{"formula": "Au1 Cd1 Na1 Te2", "sg": "Pccm, no. 49", "xc": "r²SCAN shifted to the HSE06 gap + spin-orbit coupling", "static index of refraction (electronic only)": 2.75, "high-frequency dielectric constant": 7.54, "real part of the complex refractive index at 589 nm": 3.14, "Δn (long-wavelength limit)": 0.364, "birefringence at a wavelength of 589 nm": 0.553, "energy at which direct absorption first reaches 1 per micrometre [eV]": 2.36}
{"formula": "Ca1 Mn1 O7 P2", "sg": "P2_1/c, no. 14", "xc": "r²SCAN+U shifted to the HSE06 gap", "static index of refraction (electronic only)": 1.65, "high-frequency dielectric constant": 2.74, "real part of the complex refractive index at 589 nm": 1.67, "Δn (long-wavelength limit)": 0.024, "birefringence at a wavelength of 589 nm": 0.025, "νd": 71}
{"formula": "O8 Ta2 Zn3", "sg": "C2/c, no. 15", "xc": "r²SCAN shifted to the HSE06 gap", "static index of refraction (electronic only)": 1.98, "high-frequency dielectric constant": 3.94, "real part of the complex refractive index at 589 nm": 2.02, "Δn (long-wavelength limit)": 0.028, "birefringence at a wavelength of 589 nm": 0.029, "νd": 36}
{"formula": "F5 K3 O2 U1", "sg": "I4_1/a, no. 88", "xc": "r²SCAN shifted to the HSE06 gap", "static index of refraction (electronic only)": 1.54, "high-frequency dielectric constant": 2.37, "real part of the complex refractive index at 589 nm": 1.55, "Δn (long-wavelength limit)": 0.060, "birefringence at a wavelength of 589 nm": 0.060, "νd": 58}
{"formula": "Cr2 Mo1 O9 Sr3", "sg": "P-3m1, no. 164", "xc": "r²SCAN+U shifted to the HSE06 gap", "static index of refraction (electronic only)": 2.40, "high-frequency dielectric constant": 5.75, "real part of the complex refractive index at 589 nm": 2.66, "Δn (long-wavelength limit)": 0.076, "birefringence at a wavelength of 589 nm": 0.159, "energy at which direct absorption first reaches 1 per micrometre [eV]": 2.74}
{"formula": "C8H14N4OS", "sg": "P-1, no. 2", "xc": "r²SCAN+rVV10 shifted to the HSE06 gap", "static index of refraction (electronic only)": 1.74, "high-frequency dielectric constant": 3.01, "real part of the complex refractive index at 589 nm": 1.78, "Δn (long-wavelength limit)": 0.343, "birefringence at a wavelength of 589 nm": 0.400, "νd": 23}
{"formula": "Ba1 F12 Sb2", "sg": "P-1, no. 2", "xc": "r²SCAN+rVV10 shifted to the HSE06 gap", "static index of refraction (electronic only)": 1.49, "high-frequency dielectric constant": 2.23, "real part of the complex refractive index at 589 nm": 1.50, "Δn (long-wavelength limit)": 0.014, "birefringence at a wavelength of 589 nm": 0.014, "νd": 87}
{"formula": "C18H17BrN2O2", "sg": "P2_1, no. 4", "xc": "r²SCAN+rVV10 shifted to the HSE06 gap", "static index of refraction (electronic only)": 1.81, "high-frequency dielectric constant": 3.28, "real part of the complex refractive index at 589 nm": 1.86, "Δn (long-wavelength limit)": 0.206, "birefringence at a wavelength of 589 nm": 0.235, "νd": 21}
{"formula": "C8H4FNO2", "sg": "P2_1/c, no. 14", "xc": "r²SCAN+rVV10 shifted to the HSE06 gap", "static index of refraction (electronic only)": 1.86, "high-frequency dielectric constant": 3.45, "real part of the complex refractive index at 589 nm": 1.97, "Δn (long-wavelength limit)": 0.572, "birefringence at a wavelength of 589 nm": 0.685, "νd": 6.7}
{"formula": "Ga1 In1 O7 Zn4", "sg": "P6_3/mmc, no. 194", "xc": "r²SCAN shifted to the HSE06 gap", "static index of refraction (electronic only)": 1.92, "high-frequency dielectric constant": 3.70, "real part of the complex refractive index at 589 nm": 1.99, "Δn (long-wavelength limit)": 0.003, "birefringence at a wavelength of 589 nm": 0.005, "νd": 15}
{"formula": "Gd1 O8 Rb3 V2", "sg": "P-3m1, no. 164", "xc": "r²SCAN shifted to the HSE06 gap", "static index of refraction (electronic only)": 1.83, "high-frequency dielectric constant": 3.35, "real part of the complex refractive index at 589 nm": 1.87, "Δn (long-wavelength limit)": 0.049, "birefringence at a wavelength of 589 nm": 0.052, "νd": 30}
{"formula": "Ag1 Sc1 Se3 Sr1", "sg": "C2/m, no. 12", "xc": "r²SCAN shifted to the HSE06 gap", "static index of refraction (electronic only)": 2.68, "high-frequency dielectric constant": 7.20, "real part of the complex refractive index at 589 nm": 3.08, "Δn (long-wavelength limit)": 0.029, "birefringence at a wavelength of 589 nm": 0.133, "energy at which direct absorption first reaches 1 per micrometre [eV]": 2.08}
{"formula": "SrGaCmO4", "sg": "I4mm, no. 107", "xc": "r²SCAN shifted to the HSE06 gap", "static index of refraction (electronic only)": 2.01, "high-frequency dielectric constant": 4.03, "real part of the complex refractive index at 589 nm": 2.04, "Δn (long-wavelength limit)": 0.029, "birefringence at a wavelength of 589 nm": 0.028, "νd": 42}
{"formula": "Ag2 Cl6 Ru1 Tl1", "sg": "R-3, no. 148", "xc": "r²SCAN+rVV10 shifted to the HSE06 gap", "static index of refraction (electronic only)": 2.07, "high-frequency dielectric constant": 4.28, "real part of the complex refractive index at 589 nm": 2.03, "Δn (long-wavelength limit)": 0.083, "birefringence at a wavelength of 589 nm": 0.407, "energy at which direct absorption first reaches 1 per micrometre [eV]": 1.93}
{"formula": "Cl6 Fe1 Rb2 Tl1", "sg": "R-3m, no. 166", "xc": "r²SCAN+U+rVV10 shifted to the HSE06 gap", "static index of refraction (electronic only)": 1.95, "high-frequency dielectric constant": 3.81, "real part of the complex refractive index at 589 nm": 2.29, "Δn (long-wavelength limit)": 0.075, "birefringence at a wavelength of 589 nm": 0.151, "energy at which direct absorption first reaches 1 per micrometre [eV]": 2.30}
{"formula": "Se4 Te1 Ti1", "sg": "C2/m, no. 12", "xc": "r²SCAN+rVV10 shifted to the HSE06 gap", "static index of refraction (electronic only)": 4.53, "high-frequency dielectric constant": 20.5, "real part of the complex refractive index at 589 nm": 2.56, "Δn (long-wavelength limit)": 2.222, "birefringence at a wavelength of 589 nm": 1.685, "energy at which direct absorption first reaches 1 per micrometre [eV]": 0.85}